DFT results

K3YB2O6 in Pnnm, No. 58 was studied in DFT-r2SCAN, where its static k value equals 8.9. Within DFT-r2SCAN, K2SiO2N2H4 in P21/c, No. 14 is found to have a static k value of 6.9. Within r²SCAN and r²SCAN+rVV10, SnAlAgTe4 in I-4, No. 82 is found to have a static k value of 11.9. K2In2B2P4O18H2 in P-1, No. 2 was studied in DFT-r2SCAN, where its static k value equals 6.5. Within r²SCAN and r²SCAN+rVV10, CsSbS2 in P21/c is found to have a static k value of 16.6. ZnFeC2O6 in P-1, No. 2 was studied in r²SCAN+U and HSE06, where its static k value equals 8.5. NbTaO5 in Cc, No. 9 was studied in DFT-r2SCAN, where its static k value equals 36.3. Within DFT-r2SCAN, WYN3 in Cmcm, No. 63 is found to have a static k value of 17.8. CrAlS3 in Cmc21, No. 36 was studied in r²SCAN+rVV10 and PBEsol+U, where its static k value equals 10.0. IrSbS in Pca21 was studied in DFT-r2SCAN, where its static k value equals 18.4. ZnHgS2 in Cm, No. 8 was studied in DFT-r2SCAN, where its static k value equals 14.4. Within r²SCAN+U and HSE06, BaCo2P2O8 in R-3, No. 148 is found to have a static k value of 9.5.